Relaxed structures from a DFT study of these cases:
- C on O's site with added F near the interface of amorphous HfO2 on amorphous InGaZnO4
- C on O's site near the interface of amorphous HfO2 on amorphous InGaZnO4

They can include metastable forms and reference structures, such as a clean host or a free molecule. Learned potentials proposed many of the starting structures, and made any amorphous part.

A periodic cell (Ga20Hf40In20O160Zn20), relaxed in r2SCAN:
260
Lattice="11 0 0 0 11 0 0 0 26.3517" pbc="T T T"
O 7.876 1.176 0.049
O 6.019 8.466 0.061
In 1.695 9.421 0.224
O 5.206 0.096 0.402
Ga 0.801 4.408 0.607
O 3.404 8.279 0.621
O 10.279 5.677 0.716
In 9.665 2.087 0.931
Zn 5.278 2.027 0.983
O 0.124 8.069 1.065
O 4.36 5.008 1.47
O 7.269 5.674 1.521
O 7.656 9.832 1.482
Zn 7.014 7.725 1.669
O 0.714 2.813 1.842
O 1.721 5.532 1.782
In 4.804 9.671 1.844
In 9.711 9.653 1.949
O 0.771 10.357 1.86
Zn 7.337 0.695 2.132
In 1.942 1.061 2.079
Ga 9.021 5.571 2.127
O 3.748 2.09 2.235
In 3.518 6.775 2.329
O 6.556 2.553 2.439
Zn 3.101 3.913 2.448
Zn 5.984 4.462 2.392
Ga 0.547 6.837 2.393
O 8.837 7.532 2.404
O 9.239 3.71 2.507
O 9.306 0.807 2.647
O 5.316 7.846 2.761
O 3.206 10.41 2.994
O 1.866 7.854 3.16
O 5.935 10.906 3.362
O 10.427 5.905 3.601
In 0.131 3.805 3.718
Ga 1.517 9.62 3.704
Zn 4.372 1.002 3.824
Zn 7.965 2.887 3.753
O 10.423 9.372 4.038
O 2.157 3.884 4.099
O 6.332 5.202 4.125
O 1.232 0.536 4.199
In 9.257 7.639 4.546
O 3.716 6.412 4.633
In 10.175 0.517 4.719
O 7.346 8.507 4.706
In 5.758 7.152 4.751
Ga 6.871 10.254 4.793
O 10.347 2.634 5.222
O 8.214 0.411 5.381
O 3.886 1.453 5.568
O 7.791 3.244 5.609
O 1.796 9.017 5.587
Ga 6.53 4.53 5.826
In 3.037 4.563 5.798
Ga 2.816 7.525 5.863
In 2.07 0.642 6.166
O 6.045 10.571 6.401
O 6.873 6.254 6.499
O 9.73 7.388 6.59
O 4.537 8.041 6.62
O 1.927 2.827 6.734
Ga 9.405 3.245 6.691
O 4.914 4.17 6.652
Zn 0.092 8.866 6.656
O 0.107 10.943 6.724
O 2.01 6.14 6.817
Zn 4.747 2.231 7.062
Ga 7.631 0.494 7.178
Ga 4.789 9.726 7.407
Ga 8.492 6.47 7.666
O 3.125 10.51 7.664
O 8.594 4.594 7.798
Zn 5.501 6.737 7.836
O 6.498 1.796 7.88
O 0.106 3.85 7.908
O 9.181 1.913 8.016
O 1.407 3.052 7.998
O 8.552 10.175 8.109
Zn 0.858 5.675 8.303
O 0.535 8.913 8.634
In 10.366 0.037 8.72
O 4.035 2.52 8.941
O 7.276 7.182 8.92
O 5.647 9.923 9.018
In 7.596 3.199 9.139
Ga 2.183 9.741 9.067
O 4.401 6.034 9.21
Zn 5.537 0.947 9.449
O 10.21 6.36 9.359
Zn 10.469 2.689 9.587
Ga 4.353 4.213 9.634
O 3.428 8.569 9.738
In 7.571 9.169 9.732
O 1.385 0.173 9.856
O 1.876 5.55 9.984
Ga 10.905 7.95 10.117
O 6.157 4.342 10.21
Ga 2.968 6.941 10.544
O 9.881 0.932 10.606
In 2.839 1.666 10.611
O 6.812 1.887 10.609
O 9.137 3.708 10.621
O 1.008 2.719 10.71
O 4.361 0.319 10.833
In 6.189 6.367 10.765
O 9.354 8.543 10.834
Ga 9.538 5.52 10.894
Ga 4.654 9.509 10.864
O 3.481 3.763 11.249
O 1.363 7.954 11.237
O 6.13 8.388 11.218
Ga 1.575 4.308 11.369
In 7.965 0.342 11.471
Zn 0.478 0.515 11.74
O 8.024 6.001 11.793
O 4.203 6.363 11.837
Zn 6.321 3.036 12.034
O 10.964 5.035 12.058
O 2.309 0.94 12.649
O 4.051 9.165 12.631
In 9.615 3.094 12.664
O 10.971 9.883 12.806
Ga 3.795 4.921 12.941
In 8.947 8.693 12.893
O 7.815 2.116 13.099
Ga 1.031 8.364 13.075
O 5.386 4.011 13.294
O 2.05 4.077 13.348
O 10.983 1.774 13.4
Zn 5.59 8.338 13.389
O 10.476 7.35 13.529
O 8.3 10.634 13.511
O 1.998 6.795 13.594
Zn 3.212 10.418 13.701
Zn 7.898 6.005 13.754
O 7.333 7.832 13.859
O 9.451 4.658 14.044
Hf 0.374 5.615 14.146
Zn 10.378 0.027 14.217
Hf 2.012 2.041 14.353
O 4.253 5.815 14.652
O 1.872 9.033 14.787
Hf 7.707 1.055 14.945
O 3.473 0.697 15.088
Hf 3.035 7.301 15.297
O 4.697 8.495 15.31
O 6.114 2.426 15.399
Hf 5.413 4.343 15.383
O 7.208 5.261 15.467
O 0.911 0.421 15.573
O 8.959 2.58 15.734
O 0.814 2.964 15.707
O 3.51 3.171 15.724
O 9.262 0.139 15.833
O 1.763 5.619 15.915
O 10.288 6.081 15.891
O 6.175 10.927 15.853
Hf 9.017 4.527 16.151
Hf 4.755 1.454 16.46
Hf 10.522 1.57 16.742
Hf 1.148 9.756 16.736
Hf 5.911 9.102 16.767
O 7.518 7.993 16.946
O 10.719 8.292 17.142
O 2.307 7.908 17.154
Hf 2.015 3.618 17.256
O 5.431 4.514 17.428
Hf 0.588 6.45 17.429
O 10.829 4.242 17.536
O 5.014 7.497 17.855
O 10.674 10.726 17.913
O 8.219 4.785 17.962
O 2.54 10.418 17.998
O 5.98 1.594 18.095
O 3.561 2.408 18.146
O 1.14 2.02 18.249
Hf 6.662 6.202 18.191
Hf 9.003 8.777 18.167
O 9.335 2.027 18.338
O 5.157 9.989 18.492
O 2.087 5.27 18.55
O 7.959 10.426 18.551
Hf 3.517 8.587 18.936
Hf 5.27 3.337 19.149
Hf 9.814 3.857 19.273
O 10.565 6.152 19.265
O 8.067 7.288 19.266
Hf 2.576 0.947 19.493
Hf 9.644 0.478 19.608
Hf 6.314 0.321 19.706
O 1.628 7.89 19.664
O 5.834 5.455 19.808
O 9.964 8.949 19.977
O 6.867 2.691 20.204
O 4.56 1.368 20.29
Hf 1.354 5.85 20.371
O 0.538 0.252 20.509
O 8.637 4.871 20.521
O 2.959 10.049 20.479
O 4.226 7.709 20.619
O 9.755 2.251 20.719
O 4.127 3.937 20.73
O 0.439 4.088 20.652
O 8.071 0.265 20.901
Hf 9.248 6.776 20.9
Hf 0.763 9.22 21.02
O 2.273 2.074 21.21
O 5.964 9.987 21.41
Hf 4.626 5.824 21.554
O 0.146 7.074 21.74
Hf 0.413 2.262 21.821
Hf 7.515 3.714 21.779
O 7.922 7.91 21.913
O 2.529 6.02 21.988
Hf 4.104 2.4 22.216
Hf 4.138 9.352 22.16
O 6.409 5.312 22.385
Hf 7.86 9.903 22.387
O 2.071 8.757 22.544
O 10.057 9.65 22.503
O 4.011 0.339 22.756
O 6.126 2.531 22.846
O 8.858 5.663 22.842
O 5.032 7.475 23.073
O 8.742 2.889 23.159
O 4.082 4.347 23.16
O 0.631 0.866 23.404
O 0.438 3.447 23.454
Hf 7.179 6.87 23.511
Hf 1.536 7.04 23.471
O 8.504 0.195 23.973
O 7.094 8.896 24.059
O 3.217 2.21 24.194
Hf 9.73 4.41 24.218
Hf 10.381 10.473 24.33
O 3.916 9.431 24.402
O 6.119 0.38 24.503
Hf 7.288 2.075 24.536
O 0.026 6.101 24.495
Hf 4.133 0.406 24.815
O 2.938 6.438 24.824
O 0.615 8.684 24.833
Hf 1.209 2.088 24.987
Hf 4.024 4.333 25.082
O 5.57 5.88 25.12
O 8.335 6.614 25.203
Hf 4.527 7.689 25.208
O 8.138 3.791 25.375
O 5.472 2.958 25.624
O 10.677 3.355 25.841
Hf 10.104 7.382 25.78
O 9.253 9.315 25.768
Hf 7.239 10.111 25.771
O 10.811 0.8 25.871
O 2.23 3.772 25.927
O 2.409 0.467 26.062
Zn 7.075 5.175 26.077

A periodic cell (CFGa20Hf40In20O159Zn20, charge +3), relaxed in r2SCAN:
261
Lattice="11 0 0 0 11 0 0 0 26.3517" pbc="T T T"
O 7.805 1.061 0.057
O 5.959 8.414 0.149
In 1.65 9.369 0.235
O 5.148 0.053 0.411
O 4.186 5.482 0.639
Ga 0.779 4.372 0.722
O 3.347 8.273 0.696
In 9.462 2.197 0.835
Zn 5.306 1.96 0.903
O 10.344 5.693 0.905
O 0.098 8.038 1.136
O 7.616 9.78 1.534
Zn 3.413 4.013 1.712
O 7.107 5.534 1.659
Zn 6.894 7.595 1.665
In 4.753 9.622 1.833
In 1.862 1.098 1.921
O 0.607 2.796 1.934
In 9.654 9.566 1.91
O 0.706 10.346 1.911
Zn 7.278 0.617 2.067
O 3.659 2.172 2.089
O 1.694 5.299 2.131
Ga 8.913 5.594 2.19
O 6.61 2.469 2.265
In 3.512 6.69 2.322
O 8.69 7.497 2.439
O 9.111 3.735 2.479
Ga 0.512 6.782 2.46
O 9.193 0.942 2.736
Zn 6.183 4.241 2.791
O 5.243 7.816 2.862
O 3.16 10.545 2.894
O 1.861 7.827 3.147
O 4.432 4.792 3.293
O 5.827 10.966 3.294
In 10.945 3.837 3.614
Ga 1.581 9.636 3.561
Zn 4.263 1.128 3.687
O 10.349 5.929 3.674
Zn 8.123 2.516 3.782
O 10.271 9.319 3.997
O 1.182 0.741 4.181
In 10.141 0.389 4.643
In 8.985 7.629 4.604
O 7.439 6.02 4.697
In 5.644 7.206 4.837
Ga 6.678 10.4 4.808
O 6.658 3.178 4.938
O 3.552 6.588 4.898
O 7.143 8.685 5.038
O 9.84 2.841 5.09
O 1.583 4.101 5.052
In 3.791 4.436 5.231
O 3.714 2.168 5.336
O 8.092 0.536 5.353
O 2.136 9.392 5.369
Ga 7.059 4.67 5.893
O 5.35 10.991 5.943
Ga 2.836 7.813 6.041
In 2.101 0.456 6.056
Zn 5.493 1.986 6.087
C 1.312 3.839 6.281
O 5.373 5.264 6.435
O 9.629 7.64 6.616
O 0.019 10.828 6.565
O 4.656 8.163 6.73
Ga 10.347 3.487 6.785
Zn 0.182 8.84 6.884
Ga 8.042 0.964 7.145
O 2.278 4.078 7.097
O 1.622 7.482 7.345
Ga 4.797 9.921 7.32
O 8.1 4.737 7.39
O 6.637 2.054 7.661
O 3.126 10.615 7.72
O 9.42 2.196 7.783
O 10.543 5.046 7.78
Ga 9.117 6.345 7.823
Zn 5.521 6.687 7.78
F 1.299 1.657 7.859
O 8.669 10.62 8.202
Zn 1.035 6.066 8.502
In 10.569 0.482 8.614
O 7.399 7.107 8.589
O 5.937 10.283 8.655
Zn 2.249 3.05 8.846
O 0.535 9.536 8.899
In 7.922 3.349 9.019
O 4.143 2.742 9.237
In 7.62 9.132 9.156
Zn 5.661 1.201 9.252
Ga 2.355 9.912 9.264
O 4.619 6.167 9.378
O 10.248 6.872 9.503
Ga 4.601 4.378 9.908
O 3.689 8.777 9.867
O 2.162 5.611 10.06
O 7.21 1.841 10.334
O 6.43 4.449 10.267
Ga 10.846 8.508 10.292
O 2.047 0.215 10.457
O 10.106 1.065 10.556
O 1.584 2.854 10.626
O 9.165 3.963 10.576
Ga 3.157 7.125 10.592
In 6.457 6.613 10.681
O 9.172 9.21 10.716
O 4.938 0.516 10.928
Ga 9.729 5.689 10.867
O 6.449 8.728 10.9
Ga 4.871 9.704 11.078
O 1.434 8.076 11.172
In 3.299 1.688 11.291
In 8.326 0.454 11.405
Ga 1.782 4.428 11.547
Zn 0.591 0.411 11.646
O 3.782 4.061 11.651
O 8.3 6.477 11.685
Zn 6.866 3.21 11.853
O 4.57 6.769 11.887
O 0.078 5.104 11.953
In 9.902 3.104 12.395
O 0.009 9.806 12.652
In 8.782 8.49 12.769
O 4.318 9.406 12.793
O 8.064 2.068 12.918
Ga 4.51 5.24 12.893
Ga 1.09 8.296 13.059
O 7.947 10.447 13.147
O 2.899 1.05 13.242
O 0.058 1.588 13.173
O 6.205 4.492 13.17
O 1.632 3.931 13.43
O 10.487 7.34 13.403
O 2.08 6.674 13.475
Zn 5.634 8.324 13.567
Zn 7.839 5.741 13.675
O 7.287 7.585 13.834
O 9.499 4.52 13.947
Hf 0.345 5.588 14.129
Zn 10.539 10.836 14.147
Zn 3.392 10.334 14.176
Hf 1.72 2.175 14.408
Hf 7.602 0.93 14.734
O 4.256 5.475 14.69
O 1.901 8.882 14.725
O 5.854 2.252 15.112
Hf 3.027 7.112 15.291
O 4.742 8.188 15.326
Hf 5.681 4.216 15.416
O 0.897 0.361 15.548
O 9.204 10.966 15.487
O 7.37 5.179 15.589
O 8.674 2.39 15.754
O 3.146 2.704 15.793
O 0.379 2.904 15.789
O 6.249 10.822 15.79
O 1.724 5.563 15.867
O 10.276 6.008 15.86
O 3.551 10.708 16.056
Hf 9.17 4.333 16.175
Hf 4.646 1.275 16.521
Hf 10.285 1.318 16.688
Hf 1.275 9.697 16.744
Hf 5.815 9.068 16.809
O 7.482 8.051 16.948
O 2.365 7.836 17.121
O 10.781 8.246 17.129
Hf 1.85 3.426 17.373
O 5.432 4.344 17.356
Hf 0.587 6.393 17.441
O 10.862 4.287 17.634
O 10.505 10.606 17.835
O 8.287 4.688 17.949
O 5.04 7.421 17.926
O 5.881 1.5 18.07
Hf 9.023 8.776 18.137
Hf 6.715 6.15 18.192
O 1.038 1.863 18.294
O 9.335 1.993 18.335
O 3.474 2.336 18.262
O 2.284 10.238 18.317
O 2.091 5.172 18.553
O 5.098 9.935 18.563
O 7.942 10.409 18.589
Hf 3.522 8.505 19.017
Hf 5.206 3.254 19.156
O 8.087 7.232 19.226
Hf 9.777 3.827 19.306
O 10.562 6.126 19.303
Hf 9.608 0.429 19.649
Hf 2.526 0.859 19.609
O 5.819 5.335 19.745
O 1.643 7.788 19.692
Hf 6.28 0.265 19.768
O 9.958 8.924 19.985
O 6.822 2.553 20.175
O 4.527 1.295 20.36
Hf 1.349 5.772 20.37
O 0.488 0.208 20.558
O 8.604 4.836 20.557
O 2.945 9.96 20.606
O 0.415 4.012 20.67
O 4.235 7.637 20.682
O 9.659 2.224 20.766
O 4.117 3.863 20.764
O 8.059 0.193 20.948
Hf 9.226 6.755 20.921
Hf 0.776 9.15 21.025
O 2.225 2.018 21.301
O 5.932 9.951 21.47
Hf 4.632 5.745 21.577
Hf 7.488 3.596 21.737
O 0.134 7.032 21.755
Hf 0.347 2.24 21.855
O 7.849 7.848 21.898
O 2.512 5.952 21.99
Hf 4.127 9.258 22.239
Hf 4.071 2.352 22.269
O 6.449 5.238 22.333
Hf 7.832 9.808 22.413
O 2.037 8.704 22.604
O 10.02 9.582 22.567
O 3.946 0.267 22.829
O 6.104 2.448 22.855
O 8.898 5.684 22.883
O 5.018 7.417 23.123
O 8.668 2.917 23.235
O 4.099 4.316 23.166
Hf 1.497 6.973 23.442
O 0.581 0.835 23.454
O 0.378 3.421 23.5
Hf 7.176 6.752 23.578
O 8.456 0.145 24.01
O 7.155 8.784 24.138
O 3.203 2.195 24.293
Hf 9.658 4.434 24.301
Hf 10.342 10.442 24.359
O 6.061 0.327 24.534
Hf 7.258 2.003 24.535
O 3.899 9.31 24.505
O 0.043 6.054 24.589
Hf 4.065 0.295 24.843
O 2.91 6.345 24.758
O 0.567 8.664 24.887
Hf 1.145 2.09 24.997
O 5.752 5.862 24.97
Hf 3.981 4.344 25.108
O 8.406 6.383 25.29
Hf 4.496 7.507 25.285
O 8.213 3.609 25.596
O 5.539 3.066 25.664
Hf 10.093 7.327 25.829
Hf 7.194 10.039 25.79
O 10.726 0.853 25.916
O 10.715 3.41 25.893
O 9.235 9.277 25.872
O 2.323 0.41 26.112
O 2.261 3.677 26.14
Zn 6.881 4.88 26.206

A periodic cell (CFGa20Hf40In20O159Zn20, charge +4, net moment 1 μB), relaxed in r2SCAN:
261
Lattice="11 0 0 0 11 0 0 0 26.3517" pbc="T T T"
O 7.808 1.102 0.079
O 5.992 8.434 0.124
In 1.703 9.369 0.195
O 5.189 0.061 0.429
Ga 0.796 4.383 0.695
O 4.247 5.444 0.692
O 3.388 8.27 0.703
In 9.514 2.19 0.829
Zn 5.337 1.975 0.879
O 10.379 5.696 0.897
O 0.175 8.033 1.113
O 7.167 5.583 1.624
Zn 6.964 7.661 1.638
O 7.619 9.794 1.552
Zn 3.374 4.009 1.723
In 4.764 9.633 1.842
In 1.884 1.091 1.908
O 0.639 2.805 1.918
In 9.696 9.619 1.851
O 0.755 10.338 1.873
O 3.674 2.173 2.048
Zn 7.275 0.631 2.067
O 1.707 5.27 2.162
Ga 8.96 5.603 2.189
In 3.572 6.696 2.322
O 6.527 2.461 2.393
Ga 0.567 6.796 2.442
O 8.767 7.524 2.389
O 9.151 3.748 2.495
Zn 6.127 4.306 2.576
O 9.22 0.926 2.666
O 5.309 7.831 2.84
O 3.183 10.545 2.921
O 1.921 7.806 3.179
O 4.443 4.78 3.317
O 5.824 10.959 3.369
Ga 1.578 9.626 3.544
Zn 4.321 1.198 3.629
In 0.053 3.887 3.596
Zn 8.12 2.554 3.745
O 10.398 5.955 3.665
O 10.382 9.355 3.954
O 1.204 0.798 4.122
In 9.097 7.671 4.533
In 10.181 0.441 4.592
O 7.533 6.088 4.684
In 5.761 7.295 4.812
Ga 6.818 10.444 4.79
O 3.705 6.652 4.936
O 9.982 2.788 5.016
O 7.275 8.73 5.01
O 6.882 3.163 5.139
O 1.572 4.196 5.192
O 8.189 0.622 5.289
O 3.757 2.157 5.323
In 3.887 4.498 5.278
O 2.087 9.419 5.392
Ga 7.179 4.771 5.889
In 2.117 0.59 5.985
Ga 2.94 7.894 6.025
Zn 5.483 2.133 6.127
O 5.86 0.098 6.263
C 1.475 4.466 6.44
O 5.525 5.281 6.518
O 9.815 7.648 6.523
O 0.062 10.884 6.533
Ga 9.853 3.466 6.677
O 4.73 8.319 6.723
Zn 0.352 8.89 6.755
Ga 7.723 0.909 7.089
O 0.34 4.582 7.071
O 2.537 4.691 7.1
O 8.565 4.813 7.271
O 1.739 7.515 7.343
Ga 4.863 10.043 7.406
F 1.244 2.027 7.507
O 3.161 10.743 7.649
O 6.506 2.177 7.779
O 9.206 2.159 7.765
Ga 9.043 6.648 7.807
Zn 5.457 6.771 7.772
O 8.484 10.554 8.061
In 10.381 0.408 8.45
Zn 1.374 6.102 8.544
O 7.378 7.176 8.519
O 0.567 9.547 8.846
O 5.746 10.346 8.96
In 7.796 3.369 9.062
Zn 2.1 2.268 9.186
In 7.528 9.189 9.25
Ga 2.367 9.991 9.183
O 3.985 2.754 9.345
O 10.367 6.655 9.252
Zn 5.517 1.336 9.392
O 4.585 6.286 9.391
Ga 4.323 4.472 9.905
O 3.617 8.864 9.931
O 2.314 5.503 10.148
O 2.112 0.467 10.214
O 6.249 4.441 10.246
Ga 10.892 8.441 10.172
O 10.101 0.949 10.405
O 7.161 1.873 10.376
O 9.211 3.922 10.485
O 9.219 9.031 10.611
In 6.398 6.567 10.723
Ga 3.157 7.186 10.673
Ga 9.727 5.659 10.757
O 1.466 2.782 10.933
O 6.422 8.691 10.971
O 1.387 7.937 11.12
Ga 4.884 9.796 11.06
O 4.973 0.631 11.171
In 8.352 0.55 11.407
Zn 0.643 0.567 11.555
In 3.356 1.784 11.57
O 8.309 6.45 11.566
Ga 1.719 4.432 11.677
O 3.723 4.029 11.786
Zn 6.719 3.198 11.867
O 0.027 5.193 11.944
O 4.547 6.756 11.942
In 9.837 3.191 12.44
O 0.188 9.899 12.529
In 8.693 8.431 12.651
O 4.245 9.417 12.755
O 7.985 2.103 12.919
Ga 4.483 5.241 12.964
Ga 1.073 8.325 13.028
O 7.973 10.423 13.051
O 10.88 1.576 13.15
O 6.189 4.509 13.196
O 2.696 0.993 13.333
O 2.051 6.683 13.45
O 10.437 7.451 13.433
O 1.431 3.941 13.541
Zn 5.543 8.299 13.523
O 7.205 7.534 13.725
Zn 7.809 5.734 13.768
O 9.447 4.56 13.983
Zn 10.406 10.759 14.019
Hf 0.268 5.682 14.165
Zn 3.337 10.296 14.188
Hf 1.507 2.14 14.482
Hf 7.461 0.922 14.68
O 1.868 8.864 14.727
O 4.232 5.457 14.757
O 5.692 2.238 15.085
Hf 3.002 7.128 15.296
O 4.728 8.198 15.314
Hf 5.686 4.205 15.448
O 9.054 10.891 15.387
O 0.733 0.336 15.515
O 8.472 2.345 15.738
O 7.369 5.169 15.666
O 6.123 10.804 15.741
O 2.943 2.631 15.841
O 1.656 5.639 15.843
O 0.139 2.841 15.87
O 10.206 6 15.909
O 3.387 10.707 16.071
Hf 9.198 4.259 16.23
Hf 4.543 1.248 16.539
Hf 10.067 1.197 16.598
Hf 1.298 9.728 16.736
Hf 5.836 9.031 16.807
O 7.513 8.04 16.927
O 2.392 7.858 17.132
O 10.8 8.257 17.131
O 5.401 4.314 17.37
Hf 1.79 3.377 17.473
Hf 0.588 6.41 17.465
O 10.885 4.326 17.663
O 10.487 10.607 17.82
O 5.073 7.406 17.919
O 5.861 1.48 18.038
O 8.306 4.644 17.982
Hf 9.036 8.763 18.14
Hf 6.746 6.121 18.184
O 9.339 2.01 18.292
O 3.476 2.292 18.259
O 2.252 10.255 18.351
O 5.094 9.933 18.533
O 1.032 1.939 18.558
O 2.109 5.16 18.561
O 7.955 10.41 18.555
Hf 3.535 8.505 19.014
Hf 5.209 3.225 19.154
O 8.105 7.212 19.217
Hf 9.815 3.818 19.329
O 10.582 6.128 19.331
Hf 9.65 0.443 19.633
Hf 6.303 0.265 19.744
Hf 2.546 0.853 19.657
O 5.859 5.302 19.744
O 1.661 7.778 19.689
O 9.974 8.909 19.986
O 6.84 2.527 20.151
O 4.551 1.3 20.367
Hf 1.377 5.771 20.385
O 0.494 0.184 20.602
O 8.644 4.829 20.585
O 2.973 9.943 20.612
O 9.687 2.217 20.742
O 0.433 4.028 20.717
O 4.263 7.626 20.669
O 4.128 3.864 20.764
O 8.093 0.187 20.917
Hf 9.251 6.762 20.928
Hf 0.793 9.134 21.031
O 2.251 2.008 21.349
O 5.954 9.964 21.451
Hf 4.661 5.744 21.567
Hf 7.482 3.594 21.71
O 0.164 7.04 21.767
Hf 0.366 2.232 21.853
O 7.855 7.866 21.88
O 2.545 5.956 22.002
Hf 4.155 9.267 22.232
Hf 4.094 2.363 22.278
O 6.48 5.251 22.332
Hf 7.86 9.824 22.4
O 2.066 8.704 22.61
O 10.025 9.579 22.577
O 3.978 0.273 22.83
O 6.127 2.45 22.852
O 8.934 5.739 22.902
O 5.047 7.442 23.119
O 8.69 2.937 23.195
O 4.136 4.325 23.172
O 0.601 0.837 23.462
O 0.408 3.418 23.498
Hf 1.532 6.976 23.451
Hf 7.204 6.782 23.562
O 8.482 0.172 24.018
O 7.195 8.812 24.132
O 3.231 2.203 24.296
Hf 9.704 4.43 24.263
Hf 10.363 10.452 24.357
O 6.089 0.342 24.541
Hf 7.285 2.025 24.525
O 3.908 9.328 24.511
O 0.073 6.054 24.599
Hf 4.096 0.314 24.837
O 2.945 6.359 24.785
O 0.582 8.669 24.874
Hf 1.179 2.092 24.994
O 5.766 5.877 24.962
Hf 4.029 4.359 25.114
O 8.412 6.434 25.308
Hf 4.531 7.538 25.266
O 8.248 3.634 25.56
O 5.573 3.061 25.65
Hf 10.126 7.336 25.83
Hf 7.213 10.062 25.789
O 10.764 0.852 25.924
O 10.736 3.408 25.878
O 9.268 9.306 25.907
O 2.359 0.417 26.103
O 2.286 3.705 26.125
Zn 7.003 4.985 26.142
